Simulation summary

| Compound | Symmetry | Case | Method | Result | measured |
|---|---|---|---|---|---|
| InGa3P3Sb | Pm | - | PBEsol | volume 23.4 Å³ per atom | - |
| Cu2InScO4 | P2/m | keeping the Cu2InAlO4 lattice | DD-r2SCANH | calculated band gap 3.39 eV | - |
| RhSn2 | Fm-3m | - | vdW-DF2 | calculated band gap 0.00 eV | RhSn2 (C16, I4/mcm): band gap 0 eV (a metal, no gap) |
| InGaSSe | P6_3mc | applied [1-100]–[0001] shear of +0.75% | rVV10 | energy relative to the unstrained cell 0.036 meV/atom; shear stress 0.058 GPa | - |
| YLu3Ag2O4 | Amm2 | - | PBEsol | calculated band gap 0.00 eV | - |
| Ba4PoTe3 | Pm-3m | +2.4% biaxial strain parallel to (001) | B3LYP | calculated smallest direct gap 2.712 eV | - |
| KRbI2BrCl | P1 | - | PBEsol | bulk modulus 11 GPa | - |
| Bi3InS6 | R3m | - | r2SCAN+D3(BJ) | hole mass (harmonic mean over directions) 1.008 m_e | - |